Computed values

reaction SiBr* + H* → HBr* + Si* on Si/Ti-terminated C54-TiSi2(131) (axes a < b < c); harmonic transition-state theory on optB88-vdW//rev-vdW-DF2 (remark: the same calculation in rev-vdW-DF2 missed its lab check on barriers; the saddle is mainly another motion than the bond's breaking); base-10 logarithm of the per-site reverse rate constant in s⁻¹ at 300 °C and unit coverages 12.3
V_O–F complex near the o-Hf₀.₅Zr₀.₅O₂(100)/a-SiO₂ interface, depth into orthorhombic Hf₀.₅Zr₀.₅O₂ from interface 2: 0.3 Å; HISS (remark: one site in one model; the defect moves or rebonds away from this site; includes a wider rearrangement of the stack; not checked against measurements); binding energy of F relative to a free F atom (positive if bound), charge state +1 before and after binding 6.36 eV; binding energy (positive if bound) relative to a free F atom (Fermi level at the VBM of orthorhombic Hf0.5Zr0.5O2) 1.27 eV; binding energy (positive if bound) relative to a free F atom (Fermi level at mid-gap of orthorhombic Hf0.5Zr0.5O2) 4.49 eV; binding energy (positive if bound) relative to a free F atom (Fermi level at the CBM of orthorhombic Hf0.5Zr0.5O2) 3.03 eV
amorphous Al₂O₃ surface model (OH coverage = 7.2 nm⁻²), band of the bend of OH bonded to two Al (the 3rd highest in wavenumber of 3 such; one mode per cell) at the reacting site before the step O-H* + HfCl4 → O-HfCl3* + HCl, 1.1 nm² surface cell; DFT (PBEsol) (remark: such values missed their lab check in r2SCAN+rVV10; one small patch, and a learned potential made the glass; other bonds also changed, which the equation doesn't show; less sure, as it couples to atoms that were held); band position (harmonic approximation) 736 cm⁻¹
CoSi₂ (Fm3̄m, no. 225), C atoms dispersed at random in the lattice interstices, 12.1 per 100 lattice sites, begun on the site that a DFT search chose, begun with parallel moments; r2SCAN on PBEsol geometries (remark: the interstitials may not be on their most stable site; many defects may have changed form on relaxing; some light atoms bonded to each other; not fully relaxed; this functional tends to overestimate metals' moments); ΔE per interstitial, started instead from the MLIP-selected site 0.21 eV; ΔE per interstitial, if relaxed instead from a start near Co sites with those atoms pushed between the sites 0.41 eV
B diffusion along the coherent interface of W(001) with TiN(001), periodic interface cell with 1:1 surface cells, 0° between the lattices, TiN strain 5.9% × 5.9%; DFT (r2SCAN) (remark: this method missed its lab check; an idealized interface); E_seg relative to the most stable bulk W site (negative = bound) -1.56 eV
CHCHCH surface species on NiSi(010) with Ni and Si in the outermost layer (axis lengths b < a < c); r2SCAN+rVV10//rev-vdW-DF2 (remark: the same calculation in rev-vdW-DF2 missed its lab check); energy of formation from CH₄(g) and H₂(g) 2.87 eV
a-Al₂O₃/a-In₃GaZn₂O₈ stack, Ga atom (bonded to 3 O at 1.83 to 1.90 Å and 1 N at 1.91 Å; bonded to the added N; 0.4 Å into the amorphous In3GaZn2O8 from the interface) at an O vacancy with added NH (charge 0; 1.1 Å into the amorphous In3GaZn2O8 from the interface) in a stack; r2SCAN ΔSCF on HSE06 geometries (remark: atoms' shifts narrowly missed their lab check; one small model of the interface); Ga 2p binding energy shift relative to the average inside the defect-free amorphous In₃GaZn₂O₈ -0.29 eV
bare TiC(100), ordered monolayer of the carboxylic acid C9H18O2 (R-COOH → RCOO* + ½ H2, R = octyl), 4.29 molecules per nm², 2 per cell; BEEF-vdW on rev-vdW-DF2 geometries (remark: this kind of calculation missed its lab check; such changes were mostly too negative); work function change upon coating -0.34 eV
SiH₂CH₃ adsorbate on the Si termination of NbSi₂(101̄2) with an existing CH₃O adlayer (7.8 CH₃O nm⁻²), supercell area of 1.53 nm²; rev-vdW-DF2 (remark: the surface itself rearranges; an adsorbed state may be short-lived); d(Si_ads–Nb_surf), shortest 2.64 Å; shortest bond between an Si atom of the adsorbate and an Si atom of the surface 2.75 Å; d(H_ads–Nb_surf), shortest 1.85 Å; maximum C–H bond distance in the adsorbate 1.10 Å; adsorbate C–Si bond length 1.92 Å; maximum Si–H bond distance in the adsorbate 1.69 Å
interstitial B at the coincidence interface of Si-terminated CoSi2(111) with β-Si3N4(0001), areal solute density 1/0.49 nm⁻², commensurate 4:1 surface cells, θ = 0°, ε(Si₃N₄) = -1.2%, -1.2%; RPBE (remark: the same calculation in r2SCAN missed its lab check; an idealized interface, with no sites tried inside the Si3N4; it's nearly two separate defects in one place; depends on the coverage, as the cell is narrow; the fracture surfaces are metastable; holds only for this coverage, as the guest rebuilds the face; includes a transfer of charge that parted faces wouldn't have); Rice-Wang embrittlement energy per solute atom, signed negative for embrittlers and positive for cohesion enhancers, solute ending up on the Si₃N₄ fracture surface -2.38 eV
clean silicon (001) 2×1 surface under an equibiaxial in-plane strain of −3.0%, neutral Pb atom on Si's site, 2.22 nm² supercell; rev-vdW-DF2//r2SCAN+rVV10 (remark: r2SCAN+rVV10 missed its lab check); layer-9-to-layer-6 segregation energy, negative values favour segregation -0.05 eV
Ru in place of Ni at the Σ = 5 (310) symmetric tilt grain boundary (tilt axis [001]) in fluorite NiSi₂, Ni substitutional site, 3.5 Å off the boundary plane, 1 solute/0.92 nm²; DFT (r2SCAN) (remark: not checked against measurements); ΔE_seg from a substitutional site in bulk NiSi₂ (negative = attractive) 0.31 eV
a-In–Ga–Zn–O with cation ratio In:Ga:Zn = 2:1:3, O atom (neighbours Zn at 2.01 Å (which has 4 O), Zn at 2.09 Å (5 O), In at 2.16 Å (6 O), In at 2.30 Å (6 O)), quenched structure 1, no defects, broadening of 1 eV, energy axis shifted so the ZnO peak matches experiment; r2SCAN with a full core hole (remark: not checked against measurements; a learned potential made the glass); X-ray absorption cross-section σ at O K-edge peak 1 of 2 1.44 Mb; peak absorption cross section at the oxygen K edge (2nd peak out of 2) 0.73 Mb
gas-phase proton-transfer reaction Mo(NH₂)₂Cl₃ + NH₃ → Mo(NH₂)₃Cl₂ + HCl; ωB97X-D3(BJ); distance between the Mo and Cl atoms of the reacting bond in the first reactant 2.30 Å; Mayer bond order (MBO) of the reactive Mo–Cl bond in the first reactant 1.10; q_Hirshfeld(Mo) in the first reactant 0.72 e; R_H–N (reacting bond in reactant 2) 1.01 Å; second-reactant Mayer bond order for the H–N bond that undergoes reaction 1.00
ZrI₄* + AlH₃* → AlH₃I* + ZrI₃* on the Al-terminated D023 ZrAl₃(110) surface; RPBE//rev-vdW-DF2 (remark: this method puts whole depositions too far uphill); reaction energy E_rxn, non-interacting separate adsorbates 0.25 eV
α-quartz SiO2 (P3221), B on Si's site next to S on O's site, charge +2, spin 1/2, about C1 symmetry; hybrid DFT (HSE06); N↑ − N↓ summed over all B atoms 0.00 electrons; N↑ − N↓ summed over all O atoms 0.28 electrons; N↑ − N↓ summed over all S atoms 0.72 electrons; N↑ − N↓ summed over all Si atoms 0.00 electrons